CuIn3P2Te2 (space group P-4m2)
functional: r2SCAN + SOC
remark: The undoped crystal's own electrons and holes change the coefficient by 10 μV/K or more up to 10¹⁹ per cm³ at 600 K and up to 10¹⁹ at 900 K, and the second set's often at heavier doping and lower temperature too. Those values, of which some even have their sign reversed, hang on the gap, and on giving electrons and holes the same relaxation time. r2SCAN usually makes a gap too narrow. HSE06 gives these bands a gap of 0.66 eV
intrinsic thermopower at 300 K: -282 μV/K
intrinsic thermopower at 600 K: -163 μV/K
intrinsic thermopower at 900 K: -131 μV/K

MgHf3N4 (space group Pm-3m)
functional: r²SCAN
rms atomic displacement of magnesium per Cartesian direction at 298 K: 0.065 angstrom
rms atomic displacement of hafnium per Cartesian direction at 298 K: 0.049 angstrom
rms atomic displacement of nitrogen per Cartesian direction at 298 K: 0.058 angstrom

NdTeCl (space group P4/nmm)
functional: r2SCAN+rVV10
lattice vibrational free energy at 50 K: 24 meV per atom
lattice vibrational free energy at 100 K: 19 meV per atom
lattice vibrational free energy at 200 K: -5 meV per atom
lattice vibrational free energy at 298 K: -40 meV per atom
lattice vibrational free energy at 600 K: -192 meV per atom
lattice vibrational free energy at 1000 K: -452 meV per atom

CaWON2 (space group P1), holes
functional: HSE06 + SOC
(S²σ/τ)_max at T = 300 K: 12 ×10¹⁰ W/(m K² s)
(S²σ/τ)_max at T = 600 K: 25 ×10¹⁰ W/(m K² s)
(S²σ/τ)_max at T = 900 K: 32 ×10¹⁰ W/(m K² s)

Ca2CuO2Br2 (space group I4/mmm)
functional: r2SCAN+rVV10
Ca-projected mean phonon frequency: 190 cm⁻¹
Cu-projected mean phonon frequency: 227 cm⁻¹
O-projected mean phonon frequency: 379 cm⁻¹
Br-projected mean phonon frequency: 102 cm⁻¹

La2MgGeO6 (space group R-3), positive charge carriers (holes)
functional: HSE06 + SOC
thermopower at 600 K for a doping level of 1e+18 cm⁻³: 829 μV/K
thermopower at 600 K for a doping level of 1e+19 cm⁻³: 631 μV/K
thermopower at 600 K for a doping level of 1e+20 cm⁻³: 432 μV/K
thermopower at 600 K for a doping level of 1e+21 cm⁻³: 234 μV/K

WMoSe4 (space group P-6m2)
functional: HSE
clamped-ion dielectric permittivity ε(∞): 11.9
optical refractive index: 3.45
optical anisotropy Δn: 1.340
reflectance R (hν < Eg): 0.304
αe: 23.2 Å³ per formula unit

LiAsF6·3H2O (space group P6_3mc)
functional: r2SCAN+rVV10
ΔHf: -1.81 eV/atom

Sm3CuSiS7 (space group P6_3)
functional: r²SCAN
maximum TSM electromechanical coupling k²: 6.9 %
maximum e31,f of a clamped film: 0.86 C/m²
(e31,f²/ε)_max: 5.0 GPa

CaSbAsO6 (space group P-31c), at 300 kelvin
functional: r²SCAN
a-axis κph within one 100 nm crystallite: 9.4 W/m·K
κL along b in a single 100 nm grain: 9.4 W/m·K
c-axis lattice thermal conductivity of a single 100 nm grain: 3.6 W/m·K

M'-type YTaO4, at 600 kelvin
functional: r²SCAN
κ_lat (a axis): 3.8 W/m·K
lattice thermal conductivity along the b axis: 2.6 W/m·K
lattice thermal conductivity along [001]: 3.9 W/m·K

Y3GaO6 (space group Cmc2_1), positive charge carriers (holes)
functional: HSE06 + SOC
thermopower at 300 K for a doping level of 1e+18 cm⁻³: 666 μV/K
thermopower at 300 K for a doping level of 1e+19 cm⁻³: 467 μV/K
thermopower at 300 K for a doping level of 1e+20 cm⁻³: 270 μV/K
thermopower at 300 K for a doping level of 1e+21 cm⁻³: 78 μV/K

Cu3NbTe3S (space group R3m), positive charge carriers (holes)
functional: HSE06 + SOC
thermopower at 300 K for a doping level of 1e+18 cm⁻³: 378 μV/K
thermopower at 300 K for a doping level of 1e+19 cm⁻³: 188 μV/K
thermopower at 300 K for a doping level of 1e+20 cm⁻³: 58 μV/K

zinc blende GeSi (space group F-43m)
functional: r²SCAN
dE_g/dT at 300 K: -0.25 meV/K
zero-point motion correction to the bandgap: -48 meV
band gap renormalization at 300 K: -96 meV
change in band gap from 0 to 300 K: -48 meV
average electronic permittivity εel: 13.00

CdInSbS (space group R3m)
functional: r2SCAN+rVV10
rms thermal displacement of Cd atoms parallel to c at 298 K: 0.132 angstrom
rms displacement of Cd perpendicular to c at 298 K: 0.148 angstrom
rms thermal displacement of In atoms parallel to c at 298 K: 0.130 angstrom
rms displacement of In perpendicular to c at 298 K: 0.135 angstrom
rms thermal displacement of Sb atoms parallel to c at 298 K: 0.119 angstrom
rms displacement of Sb perpendicular to c at 298 K: 0.129 angstrom

Ba3GeO (space group I4/mcm)
functional: HSE
clamped-ion dielectric permittivity ε(∞): 16.1
optical refractive index: 4.02
optical anisotropy Δn: 0.517
reflectance R (hν < Eg): 0.362
αe: 30.3 Å³ per formula unit